DFT results

low-density a-InGaZnO$_4$ (ρ = 5.24 g/cm³), O atom (bonded to 2 Ga and 1 Zn at 1.80 to 2.14 Å), defect-free, quenched sample 6
functional: r²SCAN with semicore states
remark: such values missed their lab check; a learned potential made the glass
oxygen-17 quadrupolar coupling C_Q: -3.89 MHz